Crystal & System & Functional & Remark & Result \\
\hline
Hf_W in a-WSi$_{2}$ & mean value over the sites sampled & r2SCAN & not checked against measurements; a learned potential made the glass; only 2 sites gave a value; sites were chosen for an easy hop of the host's atom & binding energy to a neighbouring W vacancy (positive if they attract) -0.13 eV \\
Ti on W's site in amorphous W39Si23N38 & mean over sites & RPBE on r2SCAN geometries & not checked against measurements; a learned potential made the glass; sites were chosen for an easy hop of the host's atom & binding energy to a neighbouring W vacancy (positive if they attract) -0.21 eV; barrier to hop into a neighbouring W vacancy 0.77 eV; activation energy of the vacancy hop relative to W's own (barrier difference less binding) -0.30 eV \\
Nb on W's site in amorphous W2C & mean over sites & RPBE on r2SCAN geometries & not checked against measurements; a learned potential made the glass; sites were chosen for an easy hop of the host's atom & binding energy to a neighbouring W vacancy (positive if they attract) 0.04 eV; barrier to hop into a neighbouring W vacancy 0.62 eV; activation energy of the vacancy hop relative to W's own (barrier difference less binding) -0.37 eV \\
Ta on W's site in amorphous Ta40W35Si25 & mean over sites & RPBE on r2SCAN geometries & not checked against measurements; a learned potential made the glass; only 2 sites gave a value; sites were chosen for an easy hop of the host's atom & binding energy to a neighbouring W vacancy (positive if they attract) -0.02 eV; barrier to hop into a neighbouring W vacancy 1.17 eV; activation energy of the vacancy hop relative to W's own (barrier difference less binding) -0.23 eV \\
Zn on W's site in amorphous W36Si14N50 & mean over sites & PBEsol on r2SCAN geometries & not checked against measurements; a learned potential made the glass; only 1 site gave a value; sites were chosen for an easy hop of the host's atom & binding energy to a neighbouring W vacancy (positive if they attract) 0.40 eV \\
Si_W in a-W$_{2}$N & mean value over the sites sampled & r2SCAN & not checked against measurements; a learned potential made the glass; some hops differ from the host atom's; sites were chosen for an easy hop of the host's atom & binding energy to a neighbouring W vacancy (positive if they attract) -0.26 eV \\